Relaxed structures from a DFT study of N on O's site near the interface of amorphous HfO2 on amorphous InGa3Zn2O8

They can include metastable forms and reference structures, such as a clean host or a free molecule. Learned potentials proposed many of the starting structures, and made any amorphous part.

A periodic cell (Ga30Hf40In10NO159Zn20, charge -1), relaxed in r2SCAN:
260
Lattice="11 0 0 0 11 0 0 0 25.96" pbc="T T T"
O 6.293 8.385 0.012
Ga 0.888 4.851 0.179
O 0.65 1.337 0.379
Ga 1.827 9.363 0.548
O 4.532 5.752 0.732
O 4.294 10.986 0.656
O 0.534 8.071 0.822
O 10.293 5.841 0.94
O 3.46 8.458 0.905
Zn 4.781 1.887 0.98
In 9.755 2.439 1.098
O 7.711 9.956 1.324
Zn 7.302 0.852 1.72
O 1.85 5.51 1.669
O 7.196 5.867 1.711
Zn 7.092 7.971 1.792
In 9.803 9.805 1.827
O 1.061 10.37 1.937
Ga 1.422 1.296 2.131
O 6.233 2.619 2.136
Zn 5.726 4.572 2.064
Ga 4.519 9.775 2.09
O 3.177 2.028 2.179
Ga 0.525 6.774 2.261
O 9.044 7.774 2.345
O 0.607 3.035 2.389
O 9.363 0.854 2.469
Ga 8.909 5.608 2.536
In 3.489 6.763 2.462
O 8.9 3.721 2.55
Zn 2.652 3.843 2.696
O 5.248 8.081 2.857
O 5.79 0.059 2.985
O 1.729 7.853 3.15
O 4.267 4.894 3.369
O 3.364 10.167 3.476
Zn 7.558 2.872 3.631
O 10.61 5.795 3.553
Zn 4.072 1.013 3.712
Ga 1.522 9.663 3.729
Ga 0.193 4.072 3.899
O 10.328 9.636 3.977
O 1.2 0.758 4.064
O 8.194 6.035 4.3
In 10.112 0.794 4.508
In 9.079 7.942 4.5
Ga 6.769 10.654 4.473
O 1.929 4.282 4.559
Ga 5.474 7.874 4.713
O 7.123 8.886 4.68
O 8.047 0.976 4.931
O 3.505 6.892 4.862
O 10.264 2.961 5.03
O 6.619 3.545 5.117
Ga 3.509 5.038 5.166
O 3.704 1.985 5.269
Ga 7.24 5.174 5.576
O 1.637 9.314 5.584
O 5.929 6.436 5.727
O 5.898 0.254 5.977
In 1.928 1.241 6.028
Ga 2.783 8.023 6.108
Zn 5.089 2.873 6.218
O 4.599 8.69 6.324
O 9.741 7.907 6.464
O 10.843 0.334 6.551
Zn 0.037 9.318 6.692
Ga 7.511 1.109 6.775
Ga 10.463 3.393 6.806
O 4.119 4.527 6.841
Ga 4.781 10.37 7.111
O 10.568 5.156 7.225
O 1.085 2.66 7.316
O 7.962 5.168 7.294
O 3.073 0.011 7.38
Zn 5.672 7.232 7.424
O 6.353 2.3 7.605
O 9.116 2.31 7.574
Ga 9.142 6.599 7.624
O 2.066 7.423 7.682
O 8.361 10.749 7.779
Ga 9.972 0.623 8.238
Zn 0.937 5.886 8.257
O 7.41 7.63 8.264
O 0.45 9.834 8.634
O 5.83 10.361 8.6
In 7.72 3.58 8.735
Ga 4.243 4.663 8.789
O 4.576 6.658 8.897
Ga 7.51 9.412 8.896
Ga 2.242 10.355 8.9
Zn 1.787 2.67 9.034
O 3.807 2.861 9.128
Zn 5.616 1.418 9.205
O 10.233 6.872 9.187
Ga 2.871 7.386 9.426
O 2.387 5.449 9.546
O 3.501 9.174 9.546
O 6.036 4.625 9.597
O 2.033 0.798 9.973
Ga 10.772 8.721 10.008
O 10.015 1.024 10.051
O 7.282 1.969 10.13
O 8.997 9.288 10.087
In 6.395 6.659 10.189
O 8.851 4.193 10.462
O 1.371 7.801 10.561
O 6.485 8.879 10.564
Ga 9.577 5.885 10.676
Ga 4.873 9.845 10.701
O 4.919 0.666 10.805
O 1.134 3.164 10.763
Ga 8.431 0.876 11.119
In 3.434 2.045 11.148
Zn 0.595 0.499 11.187
O 8.202 6.896 11.223
Ga 1.845 4.851 11.36
Zn 7.264 3.442 11.641
O 3.524 4.08 11.649
O 0.007 5.343 11.665
O 5.13 6.659 11.839
Ga 8.027 8.805 11.804
O 0.193 9.634 11.768
In 10.331 3.123 12.064
O 4.414 9.309 12.385
O 8.438 2.159 12.52
Ga 4.757 5.055 12.514
Ga 1.127 8.101 12.477
N 8.23 10.596 12.49
O 2.086 6.386 12.803
O 2.976 1.075 12.903
O 0.13 1.293 12.907
O 6.083 3.917 13.02
Zn 5.633 8.025 13.191
Zn 10.1 10.488 13.273
O 1.258 3.759 13.394
O 10.554 7.455 13.365
O 7.507 8.113 13.463
Zn 3.443 10.28 13.618
O 9.635 4.299 13.732
Hf 0.207 5.568 13.826
Hf 1.744 2.01 14.131
O 2.064 8.675 14.071
Hf 7.406 0.75 14.215
O 4.205 5.279 14.308
Zn 8.896 7.466 14.589
Hf 3.101 6.951 14.677
O 5.76 1.941 14.895
O 4.85 7.913 14.977
O 0.021 10.433 15.003
Hf 5.42 3.894 15.116
O 5.833 10.515 15.099
O 8.63 2.166 15.257
O 1.596 5.708 15.332
O 8.433 10.625 15.378
O 2.891 10.892 15.388
O 3.212 2.712 15.511
O 7.103 4.966 15.554
O 9.999 5.971 15.58
Hf 8.955 4.151 15.689
O 0.673 1.84 15.849
Hf 1.404 9.478 16.088
Hf 4.57 0.784 16.197
Hf 9.883 0.79 16.162
O 7.88 7.75 16.264
Hf 6.132 8.859 16.34
O 2.57 7.718 16.569
O 10.873 8.09 16.757
O 10.914 4.027 16.925
Hf 0.587 6.194 17.021
O 5.3 4.034 17.115
Hf 1.837 2.968 17.166
O 4.698 9.856 17.496
O 5.965 1.222 17.646
O 5.408 7.292 17.577
O 10.066 10.376 17.637
O 8.407 4.341 17.658
Hf 6.79 5.684 17.75
Hf 9.038 8.517 17.795
O 3.46 1.827 17.902
O 9.489 1.835 17.921
O 2.053 10.113 17.865
O 2.109 4.839 17.985
O 7.331 9.667 17.98
Hf 3.599 8.171 18.345
O 1.008 1.82 18.667
O 8.168 6.854 18.742
Hf 5.268 2.868 18.8
Hf 10.027 3.665 18.825
O 10.709 5.763 18.851
O 1.619 7.567 19.003
Hf 6.488 0.052 19.292
Hf 2.661 0.479 19.323
Hf 10.116 0.481 19.307
O 6.048 4.829 19.404
O 3.795 6.493 19.627
O 10.073 8.407 19.587
O 6.94 2.144 19.808
Hf 1.773 5.668 19.878
O 4.654 0.951 19.997
O 3.368 9.467 20.018
O 8.821 4.522 20.202
O 0.797 10.775 20.223
O 8.392 10.853 20.169
O 0.701 3.963 20.313
O 4.177 3.456 20.416
Hf 9.427 6.476 20.425
O 9.833 2.143 20.513
Hf 0.886 8.759 20.518
O 6.169 9.778 20.945
O 2.375 1.62 21.137
Hf 4.742 5.357 21.104
Hf 7.665 3.268 21.311
O 0.382 6.778 21.272
O 8.067 7.683 21.352
Hf 0.58 2.367 21.504
O 2.66 5.594 21.711
Hf 4.384 9.053 21.828
Hf 8.111 9.626 21.832
O 10.265 9.474 21.95
Hf 4.222 2.02 21.986
O 6.631 4.901 21.962
O 5.304 7.19 21.992
O 2.298 8.435 22.083
O 9.111 5.652 22.445
O 6.242 2.139 22.506
O 4.228 10.964 22.509
O 4.242 3.974 22.883
Hf 7.233 6.657 22.936
O 8.706 2.806 22.99
Hf 1.651 6.763 23.043
O 0.482 3.497 23.134
O 0.43 0.95 23.224
O 7.205 8.701 23.507
O 8.676 10.765 23.506
Hf 10.677 10.169 23.748
Hf 9.654 4.392 23.898
O 3.18 1.715 24.019
O 0.356 8.214 23.957
O 4.279 8.919 23.998
Hf 7.114 2.2 24.412
O 3.116 6.359 24.387
O 0.331 5.797 24.5
O 5.805 5.964 24.461
Hf 3.936 10.86 24.543
O 6.078 0.306 24.687
Hf 1.279 2.178 24.654
O 8.509 6.557 24.711
Hf 4.152 4.48 24.758
O 1.929 10.299 24.946
O 8.03 3.933 25.089
Hf 7.504 9.954 25.155
Hf 4.638 7.459 25.349
O 5.427 3.005 25.398
Hf 10.216 7.361 25.381
O 10.688 3.498 25.534
O 2.344 3.826 25.462
O 9.614 9.413 25.508
Zn 7.212 5.503 25.811
O 8.217 1.278 25.895

A periodic cell (Ga30Hf40In10NO159Zn20, net moment 1 μB), relaxed in r2SCAN:
260
Lattice="11 0 0 0 11 0 0 0 25.96" pbc="T T T"
O 6.279 8.387 0.011
Ga 0.865 4.837 0.191
O 0.634 1.327 0.373
Ga 1.818 9.352 0.545
O 4.523 5.733 0.726
O 4.29 10.971 0.659
O 0.507 8.076 0.834
O 10.282 5.829 0.947
O 3.447 8.441 0.906
Zn 4.781 1.872 0.977
In 9.745 2.419 1.089
O 7.708 9.944 1.323
Zn 7.297 0.834 1.719
O 1.842 5.504 1.669
O 7.189 5.849 1.714
Zn 7.089 7.957 1.783
In 9.803 9.789 1.82
O 1.063 10.364 1.933
Ga 1.421 1.285 2.121
O 6.232 2.596 2.137
Zn 5.729 4.55 2.069
Ga 4.516 9.753 2.085
O 3.176 2.013 2.17
Ga 0.521 6.768 2.265
O 9.037 7.76 2.337
O 0.612 3.028 2.375
O 9.36 0.837 2.462
O 8.904 3.705 2.541
Ga 8.909 5.591 2.526
In 3.484 6.745 2.457
Zn 2.649 3.828 2.688
O 5.249 8.058 2.846
O 5.793 0.033 2.986
O 1.728 7.84 3.155
O 4.267 4.87 3.361
O 3.367 10.147 3.474
Zn 7.57 2.845 3.617
O 10.61 5.783 3.554
Zn 4.08 0.995 3.691
Ga 1.527 9.65 3.721
Ga 0.197 4.06 3.887
O 10.338 9.613 3.972
O 1.204 0.74 4.057
O 8.205 6.013 4.3
In 10.118 0.77 4.493
In 9.092 7.918 4.491
Ga 6.775 10.618 4.466
O 1.932 4.261 4.558
Ga 5.485 7.833 4.693
O 7.129 8.849 4.682
O 3.514 6.87 4.849
O 8.057 0.935 4.93
O 10.27 2.931 5.006
O 6.647 3.504 5.118
Ga 3.515 5.014 5.156
O 3.718 1.948 5.26
Ga 7.258 5.139 5.566
O 1.663 9.316 5.586
O 5.921 6.377 5.698
O 5.917 0.214 5.982
In 1.949 1.187 6.013
Ga 2.796 8.005 6.089
Zn 5.105 2.841 6.189
O 4.617 8.658 6.319
O 10.849 0.301 6.544
O 9.764 7.883 6.457
Zn 0.057 9.292 6.683
Ga 7.51 1.081 6.761
Ga 10.496 3.361 6.772
O 4.123 4.481 6.83
Ga 4.804 10.333 7.115
O 10.617 5.124 7.166
O 1.1 2.607 7.305
O 7.995 5.128 7.289
Zn 5.695 7.206 7.38
O 3.11 10.997 7.391
O 6.366 2.278 7.596
O 9.136 2.299 7.558
Ga 9.189 6.553 7.594
O 2.101 7.374 7.665
O 8.367 10.744 7.797
Ga 9.988 0.627 8.205
Zn 0.99 5.822 8.221
O 7.423 7.585 8.219
O 0.514 9.781 8.617
O 5.836 10.333 8.623
In 7.749 3.545 8.711
Ga 4.264 4.616 8.761
Ga 7.535 9.36 8.842
O 4.608 6.61 8.855
Ga 2.284 10.327 8.902
Zn 1.848 2.623 8.998
O 3.853 2.816 9.141
Zn 5.558 1.458 9.191
O 10.278 6.751 9.163
Ga 2.914 7.346 9.396
O 2.452 5.394 9.528
O 6.071 4.567 9.604
O 3.527 9.136 9.568
O 2.038 0.771 9.965
O 10.033 1.036 10.021
Ga 10.869 8.657 9.977
O 9.076 9.101 9.966
O 7.292 1.96 10.108
In 6.367 6.612 10.144
O 8.925 4.044 10.536
O 1.411 7.686 10.539
O 6.536 8.819 10.515
Ga 9.624 5.787 10.633
O 1.25 3.149 10.747
Ga 4.936 9.844 10.661
O 4.93 0.674 10.81
Ga 8.426 0.843 11.036
Zn 0.589 0.444 11.17
In 3.396 2 11.19
O 8.191 6.718 11.169
Ga 1.933 4.847 11.357
Zn 7.213 3.352 11.623
O 3.598 4.034 11.691
O 0.054 5.297 11.653
Ga 8.093 8.571 11.67
O 0.31 9.588 11.724
O 5.11 6.683 11.816
In 10.42 3.159 11.964
N 8.65 10.33 12.088
O 4.542 9.386 12.39
Ga 4.796 5.076 12.518
Ga 1.169 8.046 12.451
O 7.979 1.802 12.638
O 10.971 1.335 12.818
O 2.122 6.333 12.806
O 2.826 0.978 12.901
O 6.241 4.087 13.045
Zn 5.666 8.039 13.192
O 10.57 7.411 13.303
Zn 10.157 10.429 13.342
O 1.289 3.72 13.378
O 7.547 8.11 13.373
Zn 3.443 10.235 13.611
O 9.687 4.169 13.755
Hf 0.232 5.533 13.824
O 2.091 8.639 14.045
Hf 1.602 1.949 14.124
O 4.252 5.303 14.333
Hf 7.273 1.003 14.357
Zn 8.894 7.471 14.556
Hf 3.128 6.968 14.706
O 5.601 2.105 14.895
O 8.647 10.735 14.942
O 4.867 7.976 14.977
O 0.234 10.603 14.972
Hf 5.612 4.093 15.119
O 1.605 5.716 15.342
O 5.89 10.646 15.281
O 8.419 2.251 15.445
O 3.035 10.742 15.449
O 3.024 2.557 15.534
O 10.022 6.011 15.539
O 7.223 5.149 15.608
O 0.484 1.999 15.823
Hf 9.038 4.208 15.771
Hf 9.865 0.823 16.135
Hf 1.449 9.488 16.121
Hf 4.464 0.965 16.206
O 7.901 7.919 16.186
Hf 6.107 8.908 16.419
O 2.614 7.719 16.595
O 10.905 8.116 16.73
O 10.891 4.109 16.965
O 5.329 4.058 17.096
Hf 0.632 6.233 17.059
Hf 1.772 2.997 17.171
O 5.905 1.263 17.634
O 5.419 7.263 17.579
O 10.075 10.403 17.554
O 8.392 4.332 17.698
Hf 6.788 5.69 17.827
Hf 9.066 8.534 17.767
O 4.806 9.814 17.816
O 9.463 1.845 17.914
O 3.428 1.89 17.928
O 7.403 9.739 17.923
O 2.052 10.154 17.87
O 2.112 4.855 17.998
Hf 3.612 8.137 18.417
O 0.974 1.835 18.637
O 8.182 6.888 18.708
Hf 5.24 2.888 18.821
Hf 10.005 3.669 18.87
O 10.698 5.776 18.867
O 1.603 7.546 18.983
Hf 6.382 0.006 19.244
Hf 2.619 0.508 19.344
Hf 10.041 0.465 19.29
O 6.032 4.821 19.446
O 10.09 8.446 19.564
O 3.789 6.5 19.674
O 6.883 2.132 19.809
Hf 1.748 5.655 19.911
O 4.593 0.955 20.006
O 3.221 9.457 20.075
O 8.325 10.841 20.143
O 8.804 4.545 20.233
O 0.739 10.806 20.213
O 0.672 3.951 20.323
O 4.142 3.465 20.436
Hf 9.432 6.507 20.44
O 9.795 2.131 20.493
Hf 0.913 8.785 20.521
O 6.107 9.755 20.923
O 2.333 1.632 21.15
Hf 4.717 5.347 21.173
Hf 7.619 3.262 21.304
O 0.379 6.797 21.263
O 8.03 7.689 21.325
Hf 0.528 2.339 21.522
O 2.63 5.59 21.738
Hf 8.071 9.632 21.815
Hf 4.34 9.05 21.857
O 10.236 9.471 21.938
Hf 4.19 2.022 22.002
O 6.619 4.902 21.986
O 5.275 7.19 22.018
O 2.264 8.437 22.134
O 6.213 2.143 22.506
O 9.118 5.699 22.458
O 4.201 10.966 22.515
O 4.228 3.983 22.901
Hf 7.224 6.669 22.945
O 8.688 2.815 22.966
O 0.459 3.493 23.131
Hf 1.62 6.759 23.073
O 0.403 0.943 23.226
O 7.187 8.704 23.499
O 8.647 10.768 23.491
Hf 10.641 10.159 23.739
Hf 9.635 4.394 23.893
O 3.162 1.718 24.02
O 0.317 8.206 23.962
O 4.269 8.923 24.006
Hf 7.099 2.194 24.407
O 3.094 6.36 24.4
O 0.307 5.791 24.514
O 5.791 5.962 24.462
Hf 3.918 10.863 24.552
O 6.06 0.308 24.685
Hf 1.258 2.176 24.654
O 8.481 6.557 24.727
Hf 4.134 4.477 24.788
O 1.921 10.29 24.946
O 8.015 3.925 25.08
Hf 7.487 9.956 25.155
Hf 4.628 7.456 25.347
O 5.415 2.998 25.402
Hf 10.188 7.356 25.394
O 10.666 3.49 25.526
O 2.323 3.819 25.47
O 9.591 9.411 25.498
Zn 7.189 5.487 25.813
O 8.204 1.265 25.886

A periodic cell (Ga30Hf40In10NO159Zn20, net moment 1 μB), relaxed in r2SCAN:
260
Lattice="11 0 0 0 11 0 0 0 25.96" pbc="T T T"
O 6.269 8.4 0.014
Ga 0.863 4.846 0.189
O 0.636 1.338 0.387
Ga 1.806 9.364 0.554
O 4.513 5.742 0.738
O 4.279 10.988 0.665
O 0.494 8.089 0.843
O 10.271 5.836 0.949
O 3.437 8.456 0.913
Zn 4.772 1.887 0.986
In 9.746 2.436 1.099
O 7.699 9.964 1.317
Zn 7.287 0.853 1.711
O 1.828 5.515 1.674
O 7.176 5.858 1.706
Zn 7.075 7.969 1.783
In 9.791 9.805 1.82
O 1.053 10.375 1.946
Ga 1.412 1.296 2.137
O 6.222 2.616 2.139
Zn 5.709 4.57 2.076
Ga 4.5 9.77 2.093
O 3.165 2.03 2.183
Ga 0.507 6.779 2.27
O 9.02 7.779 2.335
O 0.597 3.038 2.387
O 9.346 0.854 2.47
Ga 8.892 5.61 2.525
In 3.467 6.764 2.463
O 8.898 3.722 2.553
Zn 2.631 3.844 2.701
O 5.23 8.075 2.859
O 5.774 0.054 2.983
O 1.712 7.853 3.161
O 4.242 4.898 3.376
O 3.351 10.161 3.487
Zn 7.555 2.861 3.622
O 10.588 5.802 3.56
Zn 4.061 1.008 3.706
Ga 1.51 9.661 3.734
Ga 0.166 4.074 3.89
O 10.315 9.633 3.979
O 1.179 0.756 4.071
O 8.171 6.046 4.284
In 10.089 0.79 4.501
In 9.064 7.944 4.489
Ga 6.749 10.641 4.467
O 1.9 4.278 4.567
Ga 5.45 7.871 4.713
O 7.103 8.876 4.692
O 8.023 0.966 4.932
O 3.476 6.898 4.874
O 10.241 2.959 5.025
O 6.604 3.548 5.096
Ga 3.473 5.048 5.166
O 3.685 1.969 5.268
Ga 7.217 5.18 5.545
O 1.633 9.327 5.6
O 5.89 6.419 5.717
O 5.874 0.23 5.977
In 1.914 1.226 6.024
Ga 2.766 8.024 6.127
Zn 5.065 2.892 6.173
O 4.583 8.684 6.344
O 9.748 7.895 6.451
O 10.816 0.319 6.552
Zn 0.023 9.313 6.684
Ga 7.457 1.101 6.763
Ga 10.449 3.387 6.795
O 4.076 4.52 6.843
Ga 4.758 10.367 7.124
O 1.057 2.635 7.318
O 10.556 5.139 7.26
O 7.955 5.177 7.26
O 3.053 0.016 7.407
Zn 5.667 7.224 7.413
O 6.314 2.313 7.571
O 9.088 2.31 7.559
Ga 9.136 6.602 7.61
O 2.047 7.421 7.708
O 8.317 10.749 7.78
Ga 9.929 0.629 8.2
O 7.417 7.63 8.218
Zn 0.948 5.86 8.259
O 5.793 10.382 8.627
In 7.694 3.606 8.666
O 0.42 9.81 8.652
Ga 4.21 4.661 8.776
O 4.553 6.654 8.882
Ga 7.474 9.399 8.857
Ga 2.215 10.335 8.907
Zn 1.775 2.65 9.024
Zn 5.457 1.547 9.179
O 3.774 2.861 9.151
O 10.237 6.865 9.19
Ga 2.861 7.383 9.446
O 6.014 4.624 9.572
O 2.382 5.454 9.593
O 3.473 9.169 9.583
O 1.952 0.769 9.982
O 9.902 1.007 10.026
Ga 10.745 8.665 9.989
O 7.162 2.085 10.086
O 8.983 9.263 10.095
In 6.334 6.635 10.183
O 8.888 4.143 10.434
O 6.454 8.816 10.486
O 1.353 7.829 10.601
Ga 9.586 5.85 10.66
Ga 4.892 9.879 10.661
O 4.848 0.704 10.78
O 1.154 3.139 10.768
Ga 8.273 0.933 10.981
Zn 0.47 0.433 11.127
In 3.315 1.992 11.217
O 8.17 6.826 11.161
Ga 1.863 4.807 11.413
Zn 7.252 3.487 11.557
O 3.559 4.024 11.694
O 10.995 5.317 11.69
Ga 8.002 8.749 11.697
O 5.086 6.688 11.863
O 0.089 9.601 11.857
In 10.286 3.134 12.024
N 7.641 10.642 12.203
O 4.568 9.392 12.395
O 8.375 2.088 12.499
Ga 4.752 5.066 12.527
Ga 1.143 8.045 12.495
O 0 1.282 12.816
O 2.124 6.325 12.823
O 2.84 0.95 12.951
O 6.257 4.127 12.985
Zn 5.715 8.056 13.198
O 1.294 3.717 13.343
O 10.605 7.407 13.407
O 7.616 8.126 13.382
Zn 10.371 10.406 13.464
Zn 3.482 10.221 13.636
O 9.715 4.2 13.817
Hf 0.26 5.523 13.871
Hf 7.361 0.847 14.124
Hf 1.56 1.934 14.108
O 2.121 8.633 14.052
O 4.309 5.257 14.373
Zn 8.917 7.395 14.565
O 5.691 2.048 14.725
Hf 3.182 6.937 14.709
O 8.903 10.71 14.697
O 4.918 7.961 14.973
Hf 5.745 4.042 15.055
O 0.516 10.797 15.054
O 6.112 10.634 15.29
O 8.443 2.162 15.355
O 1.663 5.685 15.371
O 3.013 2.446 15.517
O 3.293 10.585 15.532
O 7.337 5.088 15.599
O 10.072 5.968 15.616
O 0.381 2.203 15.761
Hf 9.138 4.099 15.817
Hf 9.924 0.86 16.098
Hf 4.575 1.002 16.134
O 7.942 7.894 16.178
Hf 1.564 9.473 16.155
Hf 6.158 8.872 16.438
O 2.696 7.685 16.606
O 10.989 8.126 16.714
O 5.405 3.963 17.035
O 10.956 4.138 17.059
Hf 0.689 6.228 17.087
Hf 1.814 3.004 17.159
O 10.098 10.4 17.495
O 5.939 1.221 17.619
O 5.468 7.197 17.559
O 8.437 4.289 17.727
Hf 6.849 5.645 17.81
Hf 9.128 8.509 17.752
O 3.486 1.889 17.904
O 9.513 1.851 17.879
O 4.928 9.726 17.93
O 7.482 9.713 17.91
O 2.134 10.119 17.896
O 2.182 4.839 18.021
Hf 3.678 8.09 18.441
O 1.031 1.797 18.571
O 8.232 6.861 18.697
Hf 5.273 2.858 18.806
Hf 10.05 3.662 18.906
O 10.748 5.779 18.91
O 1.65 7.526 18.989
Hf 10.065 0.436 19.25
Hf 6.402 10.953 19.224
Hf 2.667 0.511 19.328
O 6.07 4.785 19.425
O 10.132 8.452 19.552
O 3.832 6.471 19.684
O 6.913 2.109 19.797
Hf 1.777 5.633 19.928
O 4.623 0.943 19.999
O 3.245 9.434 20.096
O 8.358 10.821 20.124
O 0.764 10.803 20.187
O 0.723 3.913 20.33
O 8.853 4.54 20.276
O 4.181 3.453 20.436
O 9.847 2.098 20.461
Hf 9.459 6.514 20.454
Hf 0.962 8.785 20.52
O 6.132 9.754 20.931
O 2.358 1.615 21.139
Hf 4.741 5.332 21.183
Hf 7.612 3.262 21.288
O 0.406 6.801 21.275
O 8.05 7.697 21.325
Hf 0.55 2.296 21.53
O 2.655 5.596 21.753
Hf 8.095 9.641 21.811
Hf 4.364 9.052 21.868
O 10.262 9.474 21.939
Hf 4.208 2.017 22.002
O 6.639 4.909 21.985
O 5.289 7.188 22.021
O 2.278 8.445 22.154
O 6.225 2.144 22.505
O 9.136 5.732 22.492
O 4.226 10.969 22.525
O 8.707 2.807 22.934
O 4.242 3.977 22.905
Hf 7.231 6.687 22.954
O 0.479 3.478 23.128
Hf 1.627 6.768 23.081
O 0.423 0.938 23.232
O 7.172 8.724 23.485
O 8.661 10.769 23.492
Hf 10.656 10.156 23.745
Hf 9.663 4.371 23.862
O 3.169 1.72 24.023
O 0.328 8.209 23.975
O 4.266 8.926 24.018
Hf 7.105 2.207 24.406
O 3.094 6.36 24.413
O 0.304 5.792 24.514
O 5.785 5.968 24.467
Hf 3.923 10.865 24.561
O 6.069 0.319 24.697
Hf 1.27 2.175 24.668
Hf 4.138 4.482 24.789
O 8.447 6.636 24.751
O 8.021 3.954 25.034
O 1.917 10.303 24.955
Hf 7.489 9.956 25.148
O 5.423 3.007 25.406
Hf 10.183 7.359 25.398
Hf 4.624 7.458 25.36
O 10.668 3.495 25.526
O 2.326 3.822 25.476
O 9.595 9.424 25.504
Zn 7.2 5.498 25.807
O 8.211 1.302 25.89
